Simulation summary

compound	symmetry	theory	formation energy from the elements [eV atom⁻¹]
Ga4AlInAs2Sb4	C2	r2SCAN+rVV10+SOC	-0.26
Hg<sub>6</sub>SeTe<sub>5</sub>	Pmm2, orthorhombic	HSE	-0.28
AuTeH	P-1, triclinic	rev-vdW-DF2	0.01
ordered Mg<sub>0.2</sub>Zn<sub>0.8</sub>Se	I-4m2, tetragonal	r2SCAN+rVV10	-0.94